Simulation summary

With DFT-PBEsol, we obtain for an isolated sheet of ZnSn3O4 a unit-cell parameter a of 4.010 Å, a unit-cell edge length b of 7.279 Å, an average nearest-neighbor distance ⟨dNN⟩ of 2.086 Å, an out-of-plane distance between the outermost atoms of 2.390 Å and a mean nearest-neighbour (NN) distance of zinc for a coordination number of 4 of 1.997 Å. With PBE+D3(BJ), we obtain for an isolated sheet of Ge2WCrTe6 (R3) (layer count 2) an average nearest-neighbor distance ⟨dNN⟩ of 2.605 Å, an out-of-plane distance between the outermost atoms of 9.906 Å and a mean layer spacing of 6.460 Å.